{"formula": "P-6m2 WC(10-10) on I-4 Cu2ZnSnSe4(100)", "xc": "r2SCAN+rVV10", "minimum interfacial distance [Å]": 1.90, "potential step due to the interface dipole [eV]": 0.838}
{"formula": "Pa-3 PtAs2(100) on Fdd2 Ba3P4(100), fit 2", "xc": "r2SCAN+rVV10", "minimum interfacial distance [Å]": 2.38}
{"formula": "rock-salt NbN(100)/monoclinic AlNbO₄(110)", "xc": "r2SCAN+rVV10", "minimum interfacial distance [Å]": 2.13, "potential step due to the interface dipole [eV]": -1.33}
{"formula": "cubic HfC(100)/cubic BAs(110)", "xc": "r2SCAN+rVV10", "minimum interfacial distance [Å]": 1.51, "potential step due to the interface dipole [eV]": -1.14}